r²SCAN gives an O atom (bonded to 2 In, 1 Ga and 1 Zn; 2.70 Å from the defect) at interstitial H (charge -1; as H on metal; nearest metals Zn at 1.7 Å, In at 2.0 Å, Ga at 2.5 Å, Zn at 3.0 Å and In at 3.1 Å) in amorphous In-Ga-Zn oxide (In:Ga:Zn = 4:2:3) (remark: not checked against measurements; a learned potential made the glass; usually not the lowest form at this charge; includes a lasting rearrangement of the glass; without the cell's charged background, about 0.2 eV higher per unit of positive charge; with the core hole its sign may differ) an initial-state O 1s binding energy relative to the average for oxygen in the defect-free film of 0.30 eV and an O 1s BE shift (initial state only, same atom, defective minus pristine) of -0.35 eV.
r²SCAN predicts that an O atom (bonded to 2 In and 1 Zn; 3.92 Å from the defect) at an O vacancy holding two H (charge +2; as one H on metal and a hydroxyl; the missing O was bonded to 2 In and 1 Ga; nearest metals Ga at 1.7 Å, In at 2.0 Å, In at 2.4 Å, Ga at 3.3 Å and Zn at 3.8 Å) in amorphous InGaZnO4 of low density (4.75 g/cm³) (remark: not checked against measurements; a learned potential made the glass; without the cell's charged background, about 0.2 eV higher per unit of positive charge; with the core hole its sign may differ) has an initial-state O 1s binding energy relative to the average for oxygen in the defect-free film of 0.31 eV and an O 1s BE shift (initial state only, same atom, defective minus pristine) of 0.42 eV.
r²SCAN gives an O atom (bonded to 2 In and 2 Ga; 2.51 Å from the defect) at an O vacancy holding one H (charge -1; as H on metal; the missing O was bonded to 3 In and 1 Ga; nearest metals In at 2.0 Å, Ga at 2.1 Å, In at 2.2 Å, In at 2.4 Å and Ga at 3.2 Å) in amorphous In-Ga-O with In:Ga = 1:1 (remark: not checked against measurements; a learned potential made the glass; it may ionize in a larger cell; metals trap two of the electrons, and in HSE06 such forms are almost never as stable as charge +1; without the cell's charged background, about 0.2 eV higher per unit of positive charge; with the core hole its sign may differ) an initial-state O 1s binding energy relative to the average for oxygen in the defect-free film of 0.49 eV and an O 1s BE shift (initial state only, same atom, defective minus pristine) of -0.14 eV.
r²SCAN predicts that an O atom (bonded to 1 In, 1 Ga and 1 Zn; 2.96 Å from the defect) at an O vacancy holding one H (charge +1; as H on metal; the missing O was bonded to 1 In, 1 Ga and 2 Zn; nearest metals In at 2.0 Å, Zn at 2.3 Å, Zn at 2.4 Å, Ga at 2.7 Å and Zn at 3.5 Å) in amorphous indium gallium zinc oxide with an atomic ratio of In:Ga:Zn = 1:1:2 (remark: not checked against measurements; a learned potential made the glass; includes a lasting rearrangement of the glass; without the cell's charged background, about 0.2 eV higher per unit of positive charge; with the core hole its sign may differ) has an initial-state O 1s binding energy relative to the average for oxygen in the defect-free film of -0.13 eV and an O 1s BE shift (initial state only, same atom, defective minus pristine) of 0.12 eV.
r²SCAN predicts that an O atom (bonded to 2 In and 2 Zn; 1.68 Å from the defect) at interstitial H (charge +1; as a hydroxyl; nearest metals In at 2.6 Å, Zn at 2.6 Å, In at 2.7 Å, In at 2.9 Å and In at 3.0 Å) in amorphous In-Zn-O with In:Zn = 1:1 (remark: not checked against measurements; a learned potential made the glass; includes a lasting rearrangement of the glass; without the cell's charged background, about 0.2 eV higher per unit of positive charge; with the core hole its sign may differ) has an initial-state O 1s binding energy relative to the average for oxygen in the defect-free film of 0.00 eV and an O 1s BE shift (initial state only, same atom, defective minus pristine) of 0.28 eV.
r²SCAN gives an O atom (bonded to 3 In and 1 Zn; to 2 In and 1 Zn without the defect; 2.61 Å from the defect) at interstitial H (charge -1; as H on metal; nearest metals In at 1.8 Å, Zn at 1.8 Å, In at 3.0 Å, Zn at 3.1 Å and Zn at 3.2 Å) in amorphous indium gallium zinc oxide with an atomic ratio of In:Ga:Zn = 2:1:2 (remark: not checked against measurements; a learned potential made the glass; usually not the lowest form at this charge; without the cell's charged background, about 0.2 eV higher per unit of positive charge; with the core hole its sign may differ) an initial-state O 1s binding energy relative to the average for oxygen in the defect-free film of -0.57 eV and an O 1s BE shift (initial state only, same atom, defective minus pristine) of -0.03 eV.
r²SCAN gives an O atom (bonded to 2 In and 1 Ga; to 2 In and 2 Ga without the defect; 3.89 Å from the defect) at interstitial H (charge +1; as a hydroxyl; nearest metals Zn at 2.4 Å, In at 2.6 Å, In at 2.7 Å, Zn at 2.8 Å and Ga at 2.9 Å) in amorphous In-Ga-Zn oxide (In:Ga:Zn = 2:2:1) (remark: not checked against measurements; a learned potential made the glass; without the cell's charged background, about 0.2 eV higher per unit of positive charge; with the core hole its sign may differ) an initial-state O 1s binding energy relative to the average for oxygen in the defect-free film of -0.08 eV and an O 1s BE shift (initial state only, same atom, defective minus pristine) of -0.22 eV.
r²SCAN gives an O atom (bonded to 1 In, 1 Ga and 2 Zn; 3.29 Å from the defect) at an O vacancy holding one H (charge -1; as H on metal; the missing O was bonded to 1 In, 1 Ga and 2 Zn; nearest metals Zn at 1.9 Å, Ga at 1.9 Å, In at 2.2 Å, Zn at 2.3 Å and Zn at 3.4 Å) in amorphous In-Ga-Zn oxide (In:Ga:Zn = 5:1:6) (remark: not checked against measurements; a learned potential made the glass; it may ionize in a larger cell; metals trap two of the electrons, and in HSE06 such forms are almost never as stable as charge +1; without the cell's charged background, about 0.2 eV higher per unit of positive charge; with the core hole its sign may differ) an initial-state O 1s binding energy relative to the average for oxygen in the defect-free film of 0.22 eV and an O 1s BE shift (initial state only, same atom, defective minus pristine) of 0.15 eV.